First-principles data

| compound | symmetry | case | theory | remark | result |
|---|---|---|---|---|---|
| WMoSi2C4 | P3m1 | - | optB88-vdW | - | volume 11.6 Å³ per atom |
| orthorhombic Ti2Rh4SiGe | Cmmm | (001) biaxial strain, ε = +0.75% | DFT-HSE06 | without LO-TO splitting | highest zone-center phonon frequency 369 cm⁻¹ |